First-principles data

PBEsol on r2SCAN+rVV10 geometries run on a (110) superlattice of rutile TiO2 and GeO2, 2 and 2 cation planes in turn, stress-free, space group Pmma, the ideal rutile cell's axes a ≤ b (remark: not checked against measurements) finished: mean Born effective charge of O along a = -2.54 e, mean Born effective charge of O along b = -2.54 e, mean Born effective charge of O along c = -3.03 e
transition-state theory on optB88-vdW//r2SCAN+rVV10 run on bare ruthenium(0001), HfCl4 adsorbed on a full inhibitor layer of butanoic acid (bound by nPrCOOH → C4H7O2* + ½ H2; 6.3 per nm²), 1.57 nm² cell (remark: not checked against measurements; with estimated vibrations) finished: log10 of the rate constant of molecular desorption in s⁻¹ (150 °C) = 12.4
optB88-vdW//rev-vdW-DF2 run on the reaction TiHCl3* + H* → TiCl3* + H2* on Al-terminated Al3Ti(110) (remark: this method puts whole depositions too far uphill) finished: reaction energy (each species adsorbed separately) = 0.63 eV
RPBE run on fcc Cu, single vacancy, in the lowest form on its migration path (remark: the same calculation in PBEsol missed its lab check) finished: relaxation volume = -3.9 Å³
r2SCAN run on monoclinic HfO2 [#14], Pd replacing Hf, net spin 1 μB at charge +1 and 0 μB at charge 0 (remark: one charge would lose its carrier to a band; from an extrapolated curve; such values missed their lab check) finished: relaxation energy (charge +1, from the geometry of charge 0) = 0.58 eV, Huang Rhys factor (charge +1, from the geometry of charge 0) = 19
optB88-vdW//rev-vdW-DF2 run on reaction Ni(PF3)4* → Ni(PF3)3* + PF3* on Al/Ni-terminated NiAl(110) precovered with 4.9 Al(CH3) per nm², 1.64 nm² cell (remark: the same calculation in rev-vdW-DF2 missed its lab check on clean surfaces' barriers; only an estimate, as no saddle converged) finished: activation barrier from the adsorbed reactant = 0.76 eV, reverse activation barrier from the separately adsorbed products = 1.72 eV
r2SCAN run on Σ5 (210)[001] symmetric tilt CSL boundary in L1₂ Al3Sc with Al substituted by Cl, one solute atom per 1.12 nm² (remark: not checked against measurements) finished: Rice-Wang change in the work of separation per solute atom (negative if embrittling) (solute left where the cleavage finds it) = -1.95 eV, change in the work of separation per area (solute left where the cleavage finds it) = -0.28 J/m², free-surface segregation energy from a substitutional site in bulk Al3Sc (negative if bound) (solute left where the cleavage finds it) = -3.47 eV
r2SCAN+rVV10 run on a-Si3N4 slab carrying 4.3 F and 4.3 NH per nm² of surface, etch step (*N)2SiF2 + HF(g) + HF(g) → (*N)SiF3 + *NH + HF(g) (HF breaking the Si-N back bond, with a second HF as the proton's relay; once the site has reacted with 1 HF), at the Si that starts bonded to F at 1.58, F at 1.58, N at 1.72 and N at 1.74 Å, whose 1.72 Å bond breaks, 1.16 nm² cell (remark: one patch of a glass that a learned potential made; one site of one small amorphous model; the saddle covers only part of the step; the surface is metastable, as it has a lower form) finished: theoretical gap of the thin slab with its surface states (at the transition state) = 4.26 eV
r2SCAN run on additional ruthenium atom in the amorphous Al2SiO5 matrix, charge -1, Fermi level at mid-gap, mean over cells' lowest sites (remark: not checked against measurements; a learned potential made the glass) finished: solution energy (against bulk Ru) = 4.80 eV, solution energy (against a free Ru atom) = -1.47 eV
optB88-vdW//rev-vdW-DF2 run on the reaction H2* + Cl* → HCl* + H* on Si-terminated ZrSi2(021) (axes c < a < b) (remark: the same calculation in rev-vdW-DF2 missed its lab check) finished: activation barrier from the separately adsorbed reactants = 1.33 eV
ωB97X-D3(BJ) run on product complex that precedes separation into Si(OH)(OSiH3)3 and CH3NH2 in the vapor-phase NH3 + Si(OCH3)(OSiH3)3 reaction, singlet; second reactant: a molecular model of a methoxy group; surface modeled: silica finished: H-N distance (bond that the reaction breaks) = 1.76 Å, H-N Mayer bond order (bond that the reaction breaks) = 0.12, C-O distance (bond that the reaction breaks) = 3.40 Å, C-O Mayer bond order (bond that the reaction breaks) = 0.00, H-O distance (bond that the reaction forms) = 1.00 Å, H-O Mayer bond order (bond that the reaction forms) = 0.86
r2SCAN+rVV10 on rescaled rev-vdW-DF2 geometries run on outward diffusion of H at the stepped Mo(321) surface, 1.8 H atoms/nm², from its most stable site 2.15 to 4.3 Å deep to that up to 2.15 Å deep finished: overall barrier (without zero-point energy) = 0.26 eV
r2SCAN run on wurtzite GaN, interstitial N, charge +1, Cs symmetry, local vibrational mode: the 2nd highest of 2, in a phonon gap (remark: its lab check passed, but had no case like this) finished: isotope shift of the harmonic wavenumber (¹⁵N in place of ¹⁴N at the defect's N) = -5.4 cm-1, isotope shift of the harmonic wavenumber (¹⁵N in place of ¹⁴N at an N 1.26 Å from the defect's N) = -5.2 cm-1
r2SCAN-D4//ωB97X-D3(BJ) run on gas-phase dissociative electron attachment e⁻ + SiH2MeCl → SiH2Me⁻ + Cl (remark: not checked against measurements) finished: thermochemical threshold energy at 0 K = 3.72 eV
r2SCAN + transition-state theory run on an O vacancy in amorphous InGaZnO4 (cooled at 270 K/ps), 168-atom sample no. 8 (remark: a learned potential made the glass; not checked against measurements; corrected for the glass's own relaxation) finished: log10 of the defect's diffusivity in cm²/s (charge +2, at 100 °C) = -18.8, log10 of the defect's diffusivity in cm²/s (charge +2, at 200 °C) = -15.2, log10 of the defect's diffusivity in cm²/s (charge +2, at 300 °C) = -12.9, log10 of the defect's diffusivity in cm²/s (charge +2, at 400 °C) = -11.3
DD-r2SCAN run on wurtzite ZnO [#186], F replacing O paired with a vacancy on the Zn sublattice, in its lowest form at each charge (remark: not checked against measurements) finished: relaxation volume (charge 0) = 4.8 Å³, slope of the formation energy with tensile biaxial strain in the (001) plane (charge 0) = -58 meV/%, slope of the formation energy with tensile strain under uniaxial stress along [100] (charge 0, minimum over orientations) = -24 meV/%, slope of the formation energy with tensile strain under uniaxial stress along [100] (charge 0, maximum over orientations) = -4 meV/%